crystal; symmetry; method; RPA underestimate of E_coh [eV/atom]
rhombohedral Al1 C4 N1 Si4; R3m, no. 160; derived from diffusion Monte Carlo on cohesion (with LDA's fixed nodes) and from the RPA on formation and cohesion (on r2SCAN's orbitals); 0.34
tetragonal C1 O2; P4₂/mnm, no. 136; derived from diffusion Monte Carlo on cohesion (with LDA's fixed nodes) and from the RPA on formation and cohesion (on r2SCAN's orbitals); 0.35
triclinic C16 S2 Te1; P1, no. 1; derived from diffusion Monte Carlo on cohesion (with LDA's fixed nodes) and from the RPA on formation and cohesion (on r2SCAN's orbitals); 0.46
hexagonal P1 Sr1; P-62m, no. 189; derived from diffusion Monte Carlo on cohesion (with LDA's fixed nodes) and from the RPA on formation and cohesion (on r2SCAN's orbitals); 0.01